Computed values

Compound; Space group; System; Method; Remark; Substitutional energy [eV]
Ti2IrGe2; C2/m; germanium-site zinc (4-fold site), 1 out of 12; r2SCAN+D3(BJ)-ATM; -; 0.43
D0c Pt3Al; -; aluminum-site silicon, 1 out of 8; PET-OMat-S (machine-learned potential); -; 0.97
Co3CuAl4; P4/mmm; Ge substituting for Al (13-fold site), 1 in 16; r²SCAN; doubtful: the cells may be in different spin or electronic states, so their differences needn't come from the stated change; 0.92
hexagonal hafnium diboride; -; boron-site bromine, 1 out of 16; SevenNet-0 (machine-learned potential); -; 6.24